We ran DFT-LDA on AgCuTl2Se4 (I-42m) and found that its volume is 26.2 Å³ per atom.
We ran DSH on α-WO3 (P4/ncc) (+3% uniaxial strain along [110], other dimensions held) and found that its calculated band gap is 2.57 eV. Experiment gives unstrained WO3 (P21/c) a band gap of 2.6 eV (bulk).
When TlSnGaF6 (P3) is calculated with DFT-LDA, the mean electron effective mass is 0.70 electron masses.
We ran GGA-PBEsol on Ba2IrNiO6 (Fm-3m) (+2% biaxial strain in the (001) plane) and found that its spin polarisation near the Fermi level is 40.69 % and its largest spin moment on one atom is 1.655 μB.